With r²SCAN, we obtain for NaCeOsH6 (space group F-43m) a principal component of the electric field gradient at the sodium site of 0.00 ×10²¹ V/m², a principal component of the electric field gradient at the cerium site of 0.00 ×10²¹ V/m², a principal component of the electric field gradient at the osmium site of 0.00 ×10²¹ V/m², a principal component of the electric field gradient at the hydrogen site of 1.01 ×10²¹ V/m², an EFG asymmetry parameter η at the H site of 0.27 and a H NQCC (absolute value) of 0.070 MHz.
With r²SCAN, we obtain for tetragonal HfCoSi (space group P4/nmm) a ρλ product along the least favorable axis of 17.4 ×10⁻¹⁶ Ω m².